Crystal  Symmetry  Method  Remark  Bulk modulus [GPa]
Nb₂AsP  Pc, No. 7  PBEsol  -  190
ScRhAu2  P4/mmm  LDA  -  194
Cu₃P₂  P4̄m2, No. 115  PBEsol  -  136
KNa₂As  Fm3̄m, No. 225  PBEsol  -  23
Ti₂Pt₂SnSi  P4̄m2, No. 115  PET-OMAD-S (machine-learned potential)  -  157
Mg₆Se₅S  P6̄2m, No. 189  PBEsol  -  66
Ba₃GeSe₅  I4/mcm, No. 140  PBEsol  -  37
CaGaTaO₅  C2/c, No. 15  MACE-MPA-0 (machine-learned potential)  doubtful: the cell is unstable against strain in DFT  90